Calculated properties

Within LAK, a neutral Ta vacancy (V_Ta) in NbO5Ta in Pm (28-atom simulation cell, with respect to the elemental phases) (remark: doubtful: it includes the strain energy of another functional's geometry) is found to have a defect formation energy of 18.4 eV.

Within PBE+D3(BJ), a neutral Rb interstitial (Rb_i) in LuORbS in R3m (cell size N_atoms = 28) (remark: doubtful) is found to have a net spin magnetisation per cell of 0.155 μ_B and a largest atomic spin magnetic moment of 0.028 μ_B.

Within PBE, CoAl3 in P4/mmm is found to have an electronic density of states near the Fermi level (within about 0.2 eV) of 0.452 states/eV per atom.

Within PBE+D3(BJ), a sheet of rhombohedral InSe (2-layer-thick film) is found to have a calculated direct band gap of 1.095 eV. In the lab, bulk InSe (rhombohedral, R3m) shows a smallest direct gap of 1.35 eV.

Within r²SCAN, a Ga substitutional on Si (Ga_Si) (site 1 of 11) in Si11Sn in Cm (9.09% Ga-doped) is found to have a cell parameter a of 20.53 Å, a cell length b of 3.852 Å, a lattice parameter c of 6.860 Å, a ⟨d_NN⟩ (dopant site, 4-fold coordination) of 2.430 Å and a relative change in mean atomic volume of 1.062 %.

Al2AsSb in P3m1 was studied in PBE, where its incompressibility equals 56 GPa.

Within PBE, an In substitutional on Al (In_Al) in ordered Ga0.5Al0.5P in P-4m2 (sublattice concentration 1/8) is found to have a cell parameter a of 3.912 Å, a lattice parameter c of 5.533 Å, a ⟨d_NN⟩ (dopant site, 4-fold coordination) of 2.533 Å and a relative change in mean atomic volume of 1.500 %.

A (110) film of CoFe (about 10 Å thick, with Hf for the outermost Fe) was studied in PBEsol, where its net magnetic moment μ equals 1.3 μB/atom.